Simulation summary

formula	space group	method	result
Ca6MgHg2	Immm, no. 71	r²SCAN	density ρ 3.61 g/cm^3; atomisation energy per atom 1.98 eV atom⁻¹
Na3AlF6	Immm	r²SCAN	magnetic moment per atom 0.00 Bohr magnetons per atom
Ba2NbTe4	P21/m, no. 11	r2SCAN+rVV10	formation energy per atom -1.28 eV atom⁻¹
Ba3SiTeS4	I4/mcm, no. 140	HSEsol	calculated bandgap 2.81 eV